According to PBEsol on HSE06 geometries, interstitial H (charge +1; 4.5 Å into the 4H-SiC from the interface at the Si face (0001) of 4H-SiC; nearest its centre are H at 0.0 Å, C at 1.1 Å and Si at 1.8 Å) in a stack of SiO2 on the polar faces of 4H-SiC (model 3) (remark: atoms' shifts narrowly missed their lab check; one small model of the interface) has an initial-state C 1s binding energy shift due to the defect, for a single atom 3.1 Å from the defect centre of 0.49 eV, an initial-state C 1s binding energy shift due to the defect, for a single atom 3.2 Å from the defect centre of 0.38 eV, an initial-state Si 2p binding energy shift due to the defect, for a single atom 3.3 Å from the defect centre of 0.42 eV and an initial-state C 1s binding energy shift due to the defect, for a single atom 3.4 Å from the defect centre of 0.53 eV.